rhombohedral TiBaO3, interstitial Cr
functional: r2SCAN with HSE06 band edges
remark: further charges may be stable
transition level ε(+2/+3) measured from the VBM: 1.68 eV
transition level ε(+2/+3) measured down from the CBM: 2.28 eV

alpha-quartz SiO2 (P3221), oxygen divacancy
functional: HSE
remark: v_O–v_O(+2) may not be converged
transition level ε(0/+2) measured from the VBM: 2.82 eV
transition level ε(0/+2) measured down from the CBM: 4.96 eV

chalcopyrite Ga2AsP (I-42d), missing P atom
functional: r2SCAN with HSE06 band edges
remark: further charges may be stable
transition level ε(−1/+1) measured from the VBM: 0.80 eV
transition level ε(−1/+1) measured down from the CBM: 1.25 eV
transition level ε(−2/−1) measured from the VBM: 1.78 eV
transition level ε(−2/−1) measured down from the CBM: 0.27 eV
transition level ε(−3/−2) measured from the VBM: 1.79 eV
transition level ε(−3/−2) measured down from the CBM: 0.26 eV

Bi2PdRuHf2 (I-42d), Sn substituting for Bi
functional: HSE
transition level ε(−1/0) measured from the VBM: 0.00 eV
transition level ε(−1/0) measured down from the CBM: 0.55 eV

V2Sr2O7 (C2/m), Ni substituting for vanadium
functional: HSE
transition level ε(+1/+2) measured from the VBM: 0.83 eV
transition level ε(+1/+2) measured down from the CBM: 4.06 eV
transition level ε(0/+1) measured from the VBM: 1.44 eV
transition level ε(0/+1) measured down from the CBM: 3.45 eV
transition level ε(−1/0) measured from the VBM: 2.00 eV
transition level ε(−1/0) measured down from the CBM: 2.90 eV

InZnAgTe3 (Cm), missing Te atom, 2a position with (x, y, z) = (0.49, 0, 0.25)
functional: HSE
remark: further charges may be stable
transition level ε(0/+2) measured from the VBM: 0.16 eV
transition level ε(0/+2) measured down from the CBM: 0.86 eV

NaCl-type BaTe, K substituting for Ba
functional: DD-RSH-CAM
remark: further charges may be stable
transition level ε(−1/+1) measured from the VBM: 0.17 eV
transition level ε(−1/+1) measured down from the CBM: 2.59 eV

Ca6SnO8 (Fm-3m), O vacancy, site 24e at 0.22 0 0
functional: DD-RSH-CAM
remark: further charges may be stable
transition level ε(+1/+2) measured from the VBM: 3.63 eV
transition level ε(+1/+2) measured down from the CBM: 2.90 eV
transition level ε(0/+1) measured from the VBM: 4.13 eV
transition level ε(0/+1) measured down from the CBM: 2.40 eV

Ge2ON2 (Cmc21), F substituting for O
functional: DD-RSH-CAM
transition level ε(−1/+1) measured from the VBM: 4.21 eV
transition level ε(−1/+1) measured down from the CBM: 1.50 eV

Sr3MgPtO6 (R-3c), interstitial O
functional: r2SCAN with HSE06 band edges
remark: further charges may be stable
transition level ε(−1/0) measured from the VBM: 2.15 eV
transition level ε(−1/0) measured down from the CBM: 2.34 eV
transition level ε(−2/−1) measured from the VBM: 2.54 eV
transition level ε(−2/−1) measured down from the CBM: 1.96 eV

monoclinic ZrO2, Cl substituting for O next to Ge substituting for Zr
functional: HSE
remark: Cl_O–Ge_Zr(+5) may not be converged; the host may rearrange around Cl_O–Ge_Zr(+5)
transition level ε(+1/+5) measured from the VBM: 0.41 eV
transition level ε(+1/+5) measured down from the CBM: 4.80 eV

ZnBaP2O7 (P-1), Li substituting for Zn
functional: DD-RSH-CAM
remark: further charges may be stable
transition level ε(−1/0) measured from the VBM: 2.42 eV
transition level ε(−1/0) measured down from the CBM: 6.55 eV